Calculated properties

A free-standing 2D crystal of FeCoPI (ε_biax = +3% in plane) was studied in MACE-MPA-0 (machine-learned potential), where its E(ε) − E(0) equals 10.14 meV atom⁻¹ and its average in-plane stress (tensile positive) equals 1.500 N/m.

monoclinic Fe5Co2 (space group #12) (uniaxially strained by +1.5% along [010]) was studied in EAM (force field), where its E(ε) − E(0) equals 0.764 meV atom⁻¹ and its stress along the uniaxial loading direction (positive for tension) equals 1.440 GPa.